Calculated properties

Crystal; Space group; System; Method; Result
Ta4CrW3N4; I4mm; -; DFT (r2SCAN); "aggregate shear-wave velocity VS 3.476 km/s; Debye temperature derived from elastic moduli 501.1 K"
AuRhO₂ (10-10); #194; film 10.6 angstroms in thickness; hybrid DFT (HSE06); VBM depth below vacuum 5.26 eV
MAX-phase Ti₂GaC; -; -; PET-MAD-S 1.6 (machine-learned potential); volume 13.6 Å³ per atom
Zn₂Ge₂P₃Sb; #5; -; hybrid DFT (HSE06); incompressibility 73 GPa
Ag7Cu3; P4/mmm; (110) surface, 6.0 Å film; DFT (PBEsol); E_vac − EF 4.55 eV
NbPd8; I4/mmm; (100) surface, 8.2 Å film; SevenNet-l3i5 (machine-learned potential); surface formation energy 1.45 J m-2
Y₃GaSe₂ (010); #71; film 5.7 angstroms in thickness; DFT (r2SCAN); surface formation energy 0.73 J m-2
Ca₂LaAu₂; -; slab model of the (101) surface, ~8 Å thick, indexed on the ordered crystal's axes; rMS-RPBEl; density of electronic states g(E) within roughly 0.2 eV on either side of the Fermi level 0.844 states/eV per atom
PtSnMoS₆; #149; 2D slab, 2L; rVV10; CBM depth below vacuum 5.57 eV
HfZr₂TaSe₈; #12; Cl_Se (site 4 of 4), 1 in every 16 substituted; mBEEF; density of electronic states g(E) within roughly 0.4 eV on either side of the Fermi level 0.379 states/eV per atom
Ga₆Al₉As₂P₁₀Sb₃; #5; intermediate pair; r²SCAN50; "calculated largest gap near EF 3.425 eV; calculated HOMO-LUMO gap 3.425 eV"
MgB2S4; I4/m; (100) surface, 13.5 Å film; PBEsol+D3(BJ); CBM depth below vacuum 3.89 eV
CuSnSb (11-20); #156; film 10.1 angstroms in thickness; mTASK; E_vac − EF 4.25 eV
Ca₂Mg₃Ag (10-10); #194; film 10.5 angstroms in thickness; hybrid DFT (HSE06); E_vac − EF 3.06 eV
Na2LaO6I; R-3; -; HSE06+SOC; "calculated largest gap near EF 4.414 eV; calculated HOMO-LUMO gap 4.414 eV"
KTlCdSnTe4; I222; -; DFT (PBEsol); E_form -0.45 eV/atom